First-principles data

bare TiN(100) surface, reaction [C4H4N]* + MoO2Cl2 → Cl* + [C4H4N]MoO2Cl* at a full inhibitor layer of pyrrole (bound by pyrrole → C4H4N* + ½ H2; 3.9 per nm²), less one molecule per cell,, 1.78 nm² supercell, gas pressure 10 Pa
functional: transition-state theory on optB88-vdW//r2SCAN+rVV10
remark: not checked against measurements; from a constrained structure, not a true saddle; in the adsorbed product the ligand only bridges to the surface; no saddle was found; the product can fall back, so it assumes a further step that takes 1 s; with estimated vibrations
log10 of the net rate per site in s⁻¹, ignoring competing reactions (250 °C): 0.4
log10 of the net rate per site in s⁻¹, ignoring competing reactions (400 °C): 0.3
log10 of the net rate per site in s⁻¹, ignoring competing reactions (550 °C): 0.3

a-SiO2 slab with 4.1 surface OH per nm², reaction O-H* + SiH2I2 → O-SiHI2* + H2 at a full inhibitor layer of (dimethylamino)trimethylsilane (bound by SiMe3(NMe2) + H* → SiC3H9* + C2H7N; 2.8 per nm²), 1.45 nm² supercell, gas pressure 10 Pa
functional: transition-state theory on rev-vdW-DF2//r2SCAN+rVV10
remark: not checked against measurements; one patch of a glass that a learned potential made; the slab has a lower form; with estimated vibrations
log10 of the net rate per site in s⁻¹, ignoring competing reactions (250 °C): -20.0
log10 of the net rate per site in s⁻¹, ignoring competing reactions (400 °C): -15.7
log10 of the net rate per site in s⁻¹, ignoring competing reactions (550 °C): -13.0

a-HfO2 slab with 6.7 surface OH per nm², reaction O-H* + SiMe2(nOct)(NMe2) → O-SiMe2(nOct)* + HNMe2 (SiMe2(nOct)(NMe2) = (dimethylamino)dimethyl(octyl)silane), 2.39 nm² supercell, gas pressure 10 Pa
functional: transition-state theory on r2SCAN+rVV10
remark: this method missed its lab check on sticking probabilities; a lower path may exist; includes a rearrangement of the surface; one patch of a glass that a learned potential made
log10 of the net rate per site in s⁻¹, ignoring competing reactions (150 °C): -8.4
log10 of the net rate per site in s⁻¹, ignoring competing reactions (250 °C): -5.0
log10 of the net rate per site in s⁻¹, ignoring competing reactions (350 °C): -4.8
log10 of the net rate per site in s⁻¹, ignoring competing reactions (450 °C): -5.0

clean ruthenium (0001) surface, reaction Ru(tmm)(CO)3 → Ru(tmm)(CO)2* + CO* (Ru(tmm)(CO)3 = tricarbonyl(trimethylenemethane)ruthenium) at a full inhibitor layer of acetone (bound by acetone → C3H5O* + ½ H2; 4.4 per nm²), 1.57 nm² supercell, gas pressure 10 Pa
functional: transition-state theory on rev-vdW-DF2//r2SCAN+rVV10
remark: not checked against measurements; from a constrained structure, not a true saddle; the inhibitors move aside, over an unknown barrier; the top may be a constrained point on the way into the layer; with estimated vibrations
log10 of the net rate per site in s⁻¹, ignoring competing reactions (150 °C): -0.6
log10 of the net rate per site in s⁻¹, ignoring competing reactions (250 °C): -0.6
log10 of the net rate per site in s⁻¹, ignoring competing reactions (350 °C): -0.6

clean tungsten (110) surface, reaction Mo(NMe2)4 → C8H23MoN4* + H* (by C-H scission; Mo(NMe2)4 = tetrakis(dimethylamido)molybdenum) at a full inhibitor layer of butanethiol (bound by BuSH → C4H9S* + ½ H2; 6.1 per nm²), less one molecule per cell,, 1.48 nm² supercell, gas pressure 10 Pa
functional: transition-state theory on rev-vdW-DF2//r2SCAN+rVV10
remark: not checked against measurements; from a constrained structure, not a true saddle; the final products' energy is unknown; the reference layer relaxed to a lower form; with estimated vibrations
log10 of the net rate per site in s⁻¹, ignoring competing reactions (150 °C): -53.1
log10 of the net rate per site in s⁻¹, ignoring competing reactions (250 °C): -44.1
log10 of the net rate per site in s⁻¹, ignoring competing reactions (350 °C): -38.0

clean copper (111) surface, reaction Ru(chd)(CO)3 → Ru(chd)(CO)2* + CO* (Ru(chd)(CO)3 = tricarbonyl(1,3-cyclohexadiene)ruthenium) at a full inhibitor layer of butanethiol (bound by BuSH → C4H9S* + ½ H2; 6.1 per nm²), less one molecule per cell,, 1.48 nm² supercell, gas pressure 10 Pa
functional: transition-state theory on r2SCAN+rVV10
remark: not checked against measurements; the product can fall back, so it assumes a further step that takes 1 s; with estimated vibrations
log10 of the net rate per site in s⁻¹, ignoring competing reactions (150 °C): -35.5
log10 of the net rate per site in s⁻¹, ignoring competing reactions (250 °C): -31.5
log10 of the net rate per site in s⁻¹, ignoring competing reactions (350 °C): -28.7